Simulation summary

TASK gives La₆NiSn₂ (P31m) (remark: doubtful: the cell's symmetry or starting geometry may have kept it from a lower structure) a N(E) within ~0.4 eV of EF of 0.938 states/eV per atom.